Simulation summary

PBEsol ΔSCF on r2SCAN+rVV10 geometries gives a C atom (in a molecule with no bond to the surface; bonded to 3 H and N; one of 4 alike) of intact adsorbed Zr(NEtMe)4 on a-SiO<sub>2</sub> (4.1 Si-CH<sub>3</sub>/nm²) (surface concentration Γ = 0.69 nm⁻²) (remark: its lab check passed, but had no case like this; one small patch, and a learned potential made the glass) a core-level C 1s binding energy (from the vacuum level of the adsorbate-free surface, calibrated to one measured line) of 290.00 eV.
ωB97M-V without VV10//ωB97X-D3(BJ) predicts that gaseous HfF4(PH3) (name: tetrafluoro(phosphine)hafnium) has a dipole moment of 4.58 D.